First-principles data

compound & space group & system & method & remark & formation energy [eV per atom] & measured \\
\hline
Au3Cu5In8 & P-3m1 & - & PW91 & doubtful: it includes the strain energy of another functional's geometry & -0.06 & - \\
ordered Mg0.2Zn0.8S0.8Se0.2 & R3m & - & DFT (PBEsol) & - & -0.89 & - \\
Si3CSn2 & P3m1 & - & DFT (PBEsol) & - & 0.37 & - \\
TiMoN2 & P-3m1 & - & rev-vdW-DF2 & - & -1.18 & - \\
Al3P2As & Imm2 & - & PET-OMat-S (machine-learned potential) & - & -0.58 & - \\
Ni12CdAl3 & P4/mmm & - & PET-OMat-S (machine-learned potential) & - & -0.28 & - \\
PtCo3CuAl3 & P4mm & - & DFT (PBE) & - & -0.49 & - \\
NaAgLu2O4 & I-4m2 & - & MACE-MPA-0 (machine-learned potential) & - & -2.68 & - \\
BaAgV2F11 & I4/m & - & PBE+U & - & -2.93 & - \\
GeNbCSn & Pmm2 & - & DFT (PBE) & - & 0.51 & - \\
LiCdPtSn & F-43m & - & DFT (PBEsol) & - & -0.50 & - \\
KLaZr2O6 & I-42m & - & DFT (PBEsol) & - & -3.29 & - \\
BaSrRu2O6 & Imm2 & - & DFT (PBE) & doubtful: it includes the strain energy of another functional's geometry & -1.75 & - \\
Al8N5P3 & P3m1 & - & PBE+D3(BJ) & - & -0.40 & - \\
BaMgTe2O7 & Ama2 & - & SevenNet-0+D3(BJ) (machine-learned potential) & - & -1.92 & - \\
Ni2Co3Al3 & P4mm & - & WC & doubtful: it includes the strain energy of another functional's geometry & -0.21 & - \\
Ge2SbSe2I3 & Cmcm & - & DFT (LDA) & doubtful: it includes the strain energy of another functional's geometry & -0.40 & - \\
GdHf2Ge2 & I4/mmm & - & DFT (PBE) & - & -0.58 & - \\
WS3 & P4/ncc & - & revTPSS & - & -0.21 & - \\
GeSi5 & P3m1 & - & DFT (LDA) & - & 0.01 & - \\
HFeO2 & Cmcm & relaxed from Cmcm & DFT (PBEsol) & - & -1.14 & formation enthalpy = -552 kJ/mol (lepidocrocite (γ)) \\
NaScZr2O6 & Amm2 & - & DFT (PBE) & - & -2.99 & - \\
AuTe2I & Pmma & - & PET-MAD-S 1.6 (machine-learned potential) & - & -0.20 & - \\
MnFe2Ni & Pmmm & - & PET-OMat-S (machine-learned potential) & - & 0.02 & - \\